Simulation summary

[DFT (PBE)] Pd, (001)-oriented film, roughly 10 Å in thickness, outermost Pd sites occupied by Co: magnetic moment = 1.00 μB/atom
[DFT (PBE)] MnFeCo in Fmm2, (100) surface, 5.5 Å film: magnetic moment = 2.20 μB/atom
[PW91] Ta3CrTe4Se4, nanosheet (remark: not the ground state): magnetic moment = 0.19 μB/atom
[DFT (PBEsol)] B2 NiMn, (110) slab, 10.1 Å thin film: magnetic moment = 2.16 μB/atom